Formula & Space group & System & Theory & Remark & Result \\
\hline
single Zn atom adsorbed on monolayer hexagonal BN & - & - & rev-vdW-DF2 & the same calculation in r2SCAN+rVV10 missed its lab check on metal adatoms & adsorption energy from the free atom (negative if bound) -0.122 eV \\
AlCl3 adsorbed on the Ni-precovered (22.4 nm⁻²), Al/Ni-terminated (110) surface of NiAl & - & 0.94 nm² of surface per periodic cell & optB88-vdW//rev-vdW-DF2 & the same calculation in rev-vdW-DF2 missed its lab check on clean surfaces; the surface itself rearranges; the program warned about an electronic state; the layer rearranges into a higher form than its reference, and a lower one may exist & adsorption energy (negative if bound) -2.78 eV; change in adsorption energy from the clean surface (positive if weaker) -1.05 eV \\
MgO & Fm-3m & B on Mg's site, net spin 0 μB at charge +1 and 1 μB at charge 0 & r2SCAN meta-GGA & such energies were too low in their lab check & vertical photoionization energy (electron release from charge 0) 2.89 eV; vertical emission energy if radiative (hole capture at charge 0) 2.81 eV \\
vacant O site near the interface of orthorhombic-phase HfO2(100) on amorphous SiO2 & - & 4.5 Å into orthorhombic HfO2 from interface 2, site bonded to 3 Hf & r2SCAN meta-GGA & one site in one model; shallow levels aren't counted & stable charge with the Fermi level at the VBM of orthorhombic HfO2 2 e; stable charge with the Fermi level at the CBM of orthorhombic HfO2 -2 e \\
bare Ru(0001) & - & band of the Si-Cl stretch of Cl bonded to Si (mixed with the symmetric Ru-Si stretch of Si bonded to Cl and three Ru; one mode per cell) at the reacting site before the step SiH2Cl* → SiH2* + Cl* (earlier: SiH2Cl2 dissociates at its bond to Cl), 1.0 nm² cell & DFT (PBEsol) & such values missed their lab check in r2SCAN+rVV10; two H had left the Si atom beforehand, which the equation doesn't show & harmonic wavenumber 619 cm-1 \\
shorted metal-ferroelectric-metal structure of Pca2_1 ZrO2(001) with Ti-terminated TiB2(0001) as top and bottom electrodes & - & single-domain ferroelectric 8 cation planes thick, misfit taken up by straining AlB2-type TiB2, abrupt interfaces, taking P = 0 for cubic fluorite, P directed from plane 1 toward the opposite interface & r²SCAN+rVV10 & not checked against measurements; the film became distorted at an interface & density of states at the Fermi level in cation plane 1 0.12 per eV per cation; density of states at the Fermi level in cation plane 2 0.012 per eV per cation; density of states at the Fermi level in cation plane 3 0.0014 per eV per cation; density of states at the Fermi level in cation plane 4 0.00073 per eV per cation; density of states at the Fermi level in cation plane 5 0.0031 per eV per cation; density of states at the Fermi level in cation plane 6 0.037 per eV per cation \\
CoCp2 adsorbed on bare Ir(111) & - & molecular adsorption, coverage 0.98 nm⁻² & r²SCAN+rVV10 & partly dissociated, with a bond stretched by over 18% & net Bader charge on the adsorbate 0.09 e; work function change on adsorption -1.62 eV; magnitude of the adsorbate's Hirshfeld spin moment 0.76 μB \\
NH2/NH-terminated β-Si3N4(0001) (6.0 NH2/nm², 6.0 NH/nm²) & - & etch step (*N)2TiF2 + HF(g) → (*N)TiF3 + *NH (HF breaking the Ti-N back bond; once the site has reacted with 1 HF; Ti in place of the reacting Si atom; the site also has a dative bond to *NH2), computational cell spanning 1.50 nm² in the surface plane & rev-vdW-DF2//r²SCAN+rVV10 & not checked against measurements & adsorption energy before reaction (negative if bound) -0.83 eV \\